gaseous COI2, name: diiodooxocarbon by binary-encounter-Bethe (BEB) theory on G0W0 levels//ωB97X-D3(BJ) (remark: not checked against measurements) => E(σ_max) for electron-impact ionization 62 eV
oxygen vacancy near the interface of (110)-oriented GaAs with HfO₂, site 0.0 Å inside GaAs from interface 1, where the upper (110) face of GaAs meets HfO₂, with 1 Ga and 1 Hf nearest neighbours by TASK (remark: one site in one model; shallow levels aren't counted) => lowest-energy charge state with the Fermi level at the GaAs valence band edge 0.00 e, stable charge state for the Fermi level at the GaAs conduction band minimum -2 e